First-principles data

When Ge replacing Ga paired with P replacing N in GaN (gallium nitride) (charge +1, Cs symmetry, local vibrational mode: the highest of 3, mainly a stretch of Ge-P, in a phonon gap) is calculated with RPBE at r2SCAN's lattice (remark: its lab check passed, but had no case like this), the harmonic wavenumber is 495 cm-1. We ran HSE06 ΔSCF on r2SCAN geometries on an O atom (neighbours Zn at 2.00 Å (which has 3 O), In at 2.11 Å (6 O), In at 2.20 Å (6 O), Zn at 2.38 Å (4 O); 2.7 Å from the defect) at an O vacancy holding two H (charge 0; as two H on metals; the missing O was bonded to 2 In and 2 Zn; nearest metals In at 2.1 Å, Zn at 2.2 Å, Zn at 2.4 Å, In at 2.8 Å and Zn at 3.0 Å) in a-InZnO (In:Zn = 1:2) (remark: not checked against measurements; a learned potential made the glass; includes a lasting rearrangement of the glass) and found that its core-level O 1s binding-energy shift (relative to its element's mean in the defect-free film) is -0.36 eV. We ran optB86b-vdW on r2SCAN geometries on Hf replacing Nb in Nb2N (niobium nitride) [P-31m, #162] (rich limits from the elemental reference phases or the onset of spontaneous vacancy formation, neglecting secondary compound phases) (remark: not checked against measurements) and found that its solution energy (Nb-rich, Hf from bulk Hf) is -0.58 eV and its solution energy (N-rich, Hf from bulk Hf) is -2.16 eV. When an O atom (neighbours Zn at 1.98 Å (which has 4 O), Zn at 2.02 Å (4 O), Zn at 2.02 Å (4 O), In at 2.13 Å (4 O); 4.78 Å from the defect) at an O vacancy holding one H (charge 0; as H on metal; the missing O was bonded to 1 In and 3 Zn; nearest metals Zn at 1.9 Å, Zn at 2.2 Å, Zn at 2.2 Å, In at 2.7 Å and Zn at 3.1 Å) in amorphous In-Zn oxide (In:Zn = 1:5) is calculated with HSE06 on r2SCAN geometries (remark: a learned potential made the glass; it may ionize in a larger cell; this form is never the stable one in HSE06), the net s spin on the atom (in its PAW sphere) is 0.005 electrons and the net p spin on the atom (in its PAW sphere) is 0.045 electrons.